{"compound": "Ag1 Pb1 Sn1 (110) surface", "space_group": "Fmmm", "system": "film thickness 9.9 Å", "method": "MACE-MPA-0 (machine-learned potential)", "surface energy [J/m2]": 0.40}
{"compound": "In1 Sb3 Se3 Te3", "system": "nanosheet", "method": "optB88-vdW", "remark": "doubtful", "ionization energy [eV]": 5.47}
{"compound": "Ni2 S2 Tl1", "system": "(101) slab, ca. 7 Å thick, outermost sulfur exchanged for tellurium", "method": "DFT (LDA)", "density of states within about 0.2 eV of the Fermi level [states/eV per atom]": 1.010}
{"compound": "TlYS2", "space_group": "R-3m", "method": "DFT-PBEsol", "volume [Å³/atom]": 25.0}
{"compound": "Co1 Ir1 Mo3 W3", "space_group": "R3", "method": "PET-OMat-S (machine-learned potential)", "bulk modulus [GPa]": 267}
{"compound": "Ba1 S3 Ta1 (101̄0) surface", "space_group": "P6₃/mmc", "system": "film thickness 6.0 Å", "method": "DFT-PBEsol", "remark": "doubtful", "density of states within about 0.2 eV of the Fermi level [states/eV per atom]": 0.280}
{"compound": "CsMgBr3", "space_group": "R-3m", "method": "revTPSS", "theoretical band gap [eV]": 4.09}
{"compound": "Al1 Sc2", "space_group": "P6₃/mmc", "method": "DFT-PBEsol", "lattice constant a [Å]": 4.849, "lattice constant c [Å]": 6.085, "density [g/cm³]": 3.133, "mean distance to the nearest neighbour [Å]": 2.881, "shortest distance between two atoms [Å]": 2.800, "experiment": "a = 4.888, c = 6.166 Å (Ni2In type, powder, X-ray diffraction)"}
{"compound": "Bi2 S3 Sb2 Te3", "space_group": "Cm", "system": "nanosheet, 1 ML", "method": "DFT (LDA)", "ionization energy [eV]": 5.69}
{"compound": "In4 S1 Se1 Te2", "system": "nanosheet", "method": "DFT-PBE", "formation energy [eV/atom]": -0.42}
{"compound": "As2 Ca1 Co2", "space_group": "I4/mmm", "system": "neutral Co vacancy, 25-atom supercell, elemental reference states", "method": "MACE-MPA-0 (machine-learned potential)", "formation energy [eV]": 0.22}
{"compound": "As5 Ga1 In4 (010) surface", "space_group": "Imm2", "system": "film thickness 10.8 Å", "method": "DFT-HSE06", "electron affinity [eV]": 4.07}